Computed values

Compound & Symmetry & Case & Functional & Ionization potential [eV] \\
\hline
trigonal Zr$_{2}$TiSe$_{6}$ & P$\bar{3}$1m & 2D sheet, 2-layer & r2SCAN+D3(BJ) & 5.75 \\